DFT results

[PET-OMat-S (machine-learned potential)] AuCuSn₂ intermetallic in Pmma: atomic volume = 21.8 A^3/atom
[GFN1-xTB (tight binding)] ordered Ga₀.₅Al₀.₅As in Cc: atomic volume = 22.8 A^3/atom
[LDA] ordered In₀.₅Ga₀.₂₅Al₀.₂₅Sb in R3m, -0.5% [112̄0] uniaxial strain: atomic volume = 30.8 A^3/atom
[rev-vdW-DF2] ordered W₀.₂₅Mo₀.₇₅S₂ in Pmm2: atomic volume = 17.9 A^3/atom